Calculated properties

compound & symmetry & system & method & remark & result \\
\hline
tetragonal Ca8Mg & I4/mmm & - & r2SCAN meta-GGA & - & λep⟨(ħω)²⟩ in r²SCAN, including any correction for spin–orbit coupling 35 meV²; logarithmic average phonon frequency ω_log in r2SCAN, including any spin-orbit correction 12.0 meV \\
rhombohedral Ba2Pt & R-3m & - & r2SCAN meta-GGA & - & electrical resistivity of a square nanowire 8 nm wide at room temperature (r2SCAN) 55.5 μΩ·cm \\
hexagonal Hf2CBi & P63/mmc & - & anisotropic Eliashberg theory in r2SCAN & - & Tc within anisotropic Migdal-Eliashberg theory at the r2SCAN level 1.2 K \\
tetragonal CaCu2Si2(101) surface & I4/mmm & - & r2SCAN meta-GGA & - & surface energy per unit area 1.29 J m⁻² \\
monoclinic Ho2Re2C3 & C2/m & - & r2SCAN meta-GGA & 4f moments left out & total magnetic moment per atom 0.00 Bohr magnetons per atom \\
tetragonal Fe2Ni3 & I4/mmm & - & r2SCAN meta-GGA & - & elastic shear modulus 89 GPa; Young's modulus of elasticity 232 GPa \\
orthorhombic Zr5Al & Cmmm & - & r2SCAN with the coupling to phonons & - & Sommerfeld constant γ from r2SCAN 35.72 mJ/(mol K²) \\
orthorhombic TiGeSi & Cmcm & spin-orbit: if heavy & r2SCAN meta-GGA & - & electrical resistivity due to phonon scattering at room temperature in the direction of highest conductivity (r²SCAN plus any spin-orbit coupling correction) 17.31 μΩ·cm; resistivity anisotropy ρ_max/ρ_min (r2SCAN, with any spin-orbit correction) 2.85; ρph(77 K) from Ziman's formula (r2SCAN, with any SOC correction) 2.05 μΩ·cm; temperature coefficient of the phonon-limited resistivity at room temperature 0.403 % per K; r2SCAN Drude scattering time τ of electrons at room temperature, including any SOC correction 19.9 fs; plasma frequency ωp (r²SCAN, with any spin-orbit correction) 3.27 eV \\
rhombohedral La4ON2 & R-3m & - & r2SCAN meta-GGA & the magnetic order is undecided & total magnetic moment per atom 0.13 Bohr magnetons per atom \\
tetragonal KNa8Ag4 & I4/mmm & - & r2SCAN meta-GGA & - & volumetric mass density 3.06 g/cm^3; energy relative to competing phases 57 meV per atom; E_coh 1.59 eV atom⁻¹; D(EF) 0.32 per eV per atom \\
hexagonal Hf2ZnN & P63/mmc & - & DFT (PBEsol) & - & resistivity ρ at 300 K 38.3 μΩ·cm \\
rhombohedral Ag4Mn3O8 & R32 & - & r2SCAN+U & - & largest site-resolved magnetic moment 2.67 Bohr magnetons; μ0M 0.59 T; energy by which FM order is favored over the best competing order 5 meV per magnetic atom \\
In4Sb3As & P-43m & - & G₀W₀@HSE06 with spin-orbit coupling & - & signed inversion gap at the G0W0 level (negative when bands are inverted) 0.05 eV; class margin from G₀W₀ quasiparticle energies 0.05 eV \\
rhombohedral ordered Hf0.5Ti0.5N & R-3m & - & the Boltzmann equation for a metal (on r2SCAN's electron-phonon coupling, with PBEsol's spin-orbit correction) & - & r2SCAN electron mean free path at room temperature, including any spin-orbit correction 3.5 nm; phonon-limited electrical resistivity at room temperature 21.73 μΩ·cm; electrical resistivity of a square nanowire 8 nm wide at room temperature (r2SCAN, with any SOC correction) 28.9 μΩ·cm; r2SCAN Drude scattering time τ of electrons at room temperature, including any SOC correction 4.5 fs; resistivity anisotropy ρ_max/ρ_min (r2SCAN, with any spin-orbit correction) 1.20; electrical resistivity due to phonon scattering at room temperature in the direction of highest conductivity (r²SCAN plus any spin-orbit coupling correction) 20.52 μΩ·cm \\
cubic Mg3Rh4Al & Im-3m & - & r2SCAN meta-GGA & - & volumetric mass density 7.46 g/cm^3; energy relative to competing phases 6 meV per atom; E_coh 4.49 eV atom⁻¹; D(EF) 0.37 per eV per atom \\
tetragonal Y4Bi3Te & I4/mmm & - & r2SCAN+rVV10 & - & volumetric mass density 7.53 g/cm^3; energy relative to competing phases -1 meV per atom; E_coh 4.71 eV atom⁻¹; D(EF) 0.25 per eV per atom \\
tetragonal Fe4Al3Si(104) surface & P4/mmm & - & r2SCAN meta-GGA & - & surface energy per unit area 1.66 J m⁻² \\
trigonal Mg2HgF6 & P-31m & - & r2SCAN meta-GGA & - & volumetric mass density 5.28 g/cm^3; energy relative to competing phases 35 meV per atom; E_coh 4.08 eV atom⁻¹ \\
monoclinic ZnNiP4O12(11-1) surface & C2/c & - & r2SCAN+U & - & surface energy per unit area 0.71 J m⁻² \\
cubic KLiBaZnF6 & F-43m & temperature: 300 & Boltzmann equation in PET-MAD, on a structure that the potential relaxed and DFT didn't & - & MLIP-BTE ⟨κ_lat⟩ at room temperature 1.92 W/m-K; highest principal lattice thermal conductivity at room temperature from the Peierls–Boltzmann equation with a machine-learned force field 1.92 W/m-K; Boltzmann-transport lattice thermal conductivity κl along the poorest-conducting direction at room temperature from a machine-learned force field 1.92 W/m-K; MLIP-based Boltzmann-transport lattice thermal conductivity anisotropy (highest/lowest direction) at room temperature 1.00; Tr(κL)/3 of the isotope-pure crystal at room temperature from the phonon Boltzmann equation with an ML interatomic potential 1.92 W/m-K; mean relative phonon linewidth at room temperature (BTE, machine-learning potential) 6.70 % \\
rhombohedral Al4C3 & R-3m & - & Boltzmann equation in r2SCAN & - & Wigner coherence term as a fraction of the total lattice thermal conductivity at room temperature (r2SCAN, Boltzmann transport) 1.20 %; κL anisotropy (max/min) at room temperature from the r²SCAN phonon BTE 1.01; smallest principal value of the lattice thermal conductivity tensor at room temperature from the Boltzmann transport equation with r²SCAN 28.22 W/m-K; mean phonon Γ/ω (r2SCAN, 300 K) 1.2 %; orientation-averaged phonon thermal conductivity at room temperature from r²SCAN Boltzmann transport calculations 28.42 W/m-K \\
monoclinic LaVN3 & C2/m & temperature: 300, grain: 20, mass of: V, mass: 180.9 & Boltzmann equation in r2SCAN, with V's mass set to 180.9 & - & relative coherence contribution to the lattice thermal conductivity at room temperature (BTE, r2SCAN, one element's mass changed) 24.32 %; r2SCAN BTE 4ph share of heat-carrying phonon scattering at room temperature with mass substitution on one element 9.1 %; phonon MFP at 50% κL accumulation at room temperature from the r2SCAN BTE with the atomic mass of one element modified 3.8 nm; r2SCAN phonon thermal conductivity in the a direction at room temperature from Boltzmann transport theory with one element's mass artificially altered 1.73 W/m-K; κL along b at room temperature (r2SCAN, phonon BTE, modified mass for one element) 2.03 W/m-K; phonon thermal conductivity in the c direction at room temperature from the BTE with r2SCAN force constants and one element assigned a different mass 1.51 W/m-K \\
zinc blende BePo & - & - & r2SCAN with spin-orbit coupling & - & spin-orbit split-off energy ΔSO (r2SCAN) 2.873 eV; VBM spin splitting (r2SCAN) 0.000 meV; spin splitting at the bottom of the conduction band with the r2SCAN meta-GGA 0.000 meV; coefficient of the k-linear term in the conduction-band-edge spin splitting calculated with r2SCAN 0.02 eV Å; relative weight of the Rashba component in the r2SCAN conduction-band-edge spin texture 0.00 % \\
tetragonal LiAlTiO4 & P4322 & - & r2SCAN+U+rVV10 & - & total magnetic moment per atom 0.00 Bohr magnetons per atom \\